[r2SCAN+U] Na3Co(CO3)2Cl (Fd-3), T/K = 300: phonon frequency below which 50% of the heat is carried for a grain size of 100 nm = 50 1/cm, phonon frequency below which 90% of the heat is carried for a grain size of 100 nm = 152 1/cm
[r2SCAN+U] Mg2MnNbO6 (P1), T/K = 300: phonon frequency below which 50% of the heat is carried for a grain size of 100 nm = 104 1/cm, phonon frequency below which 90% of the heat is carried for a grain size of 100 nm = 288 1/cm
[r2SCAN+U] jacobsite (manganous ferrite), T/K = 600: phonon frequency below which 50% of the heat is carried for a grain size of 100 nm = 88 1/cm, phonon frequency below which 90% of the heat is carried for a grain size of 100 nm = 244 1/cm
[r2SCAN+rVV10] Zn3Te2Se (Cc), T/K = 300: phonon frequency below which 50% of the heat is carried for a grain size of 100 nm = 51 1/cm, phonon frequency below which 90% of the heat is carried for a grain size of 100 nm = 99 1/cm